Calculated properties

DFT (r2SCAN) gives Hf<sub>4</sub>Ni<sub>4</sub>Si<sub>7</sub> (No. 139) a mean Bader basin volume (Hf) of 13.6 Å³, a mean Bader basin volume (Ni) of 12.1 Å³ and a mean Bader basin volume (Si) of 15.1 Å³. r2SCAN+rVV10 gives Ag<sub>2</sub>MnSe<sub>4</sub>Sn (No. 31) a mean Bader basin volume (Ag) of 23.6 Å³, a mean Bader basin volume (Mn) of 15.5 Å³, a mean Bader basin volume (Sn) of 21.3 Å³ and a mean Bader basin volume (Se) of 32.1 Å³. r2SCAN+rVV10 predicts that C<sub>12</sub>H<sub>18</sub>ClNO<sub>2</sub> (No. 4) has a mean Bader basin volume (C) of 9.5 Å³, a mean Bader basin volume (H) of 6.1 Å³, a mean Bader basin volume (O) of 16.1 Å³, a mean Bader basin volume (N) of 12.7 Å³ and a mean Bader basin volume (Cl) of 33.3 Å³. DFT (r2SCAN) predicts that Ba<sub>2</sub>Ce<sub>3</sub>O<sub>8</sub> (No. 12) has a mean Bader basin volume (Ba) of 27.7 Å³, a mean Bader basin volume (Ce) of 16.6 Å³ and a mean Bader basin volume (O) of 18.0 Å³.